rev-vdW-DF2 gives a sheet of Pt4SSe7 [Pm] (1 layer) (remark: doubtful) an electron affinity of 4.7 eV. HSEsol gives a (100) slab of tetragonal gallium aluminum arsenide (Ga2AlAs3) [I-4m2, tetragonal] (10.2 Å film) an electron affinity of 4.1 eV. PBE+D3(BJ) gives a 2D sheet of trigonal Pd3P2S8 [P-3m1, trigonal] (2 layers) an electron affinity of 4.7 eV. DFT (PBE) gives orthorhombic ordered Sn0.5Si0.5O2(010) surface [Cmmm, orthorhombic] (13.0 Å film) an electron affinity of 5.9 eV.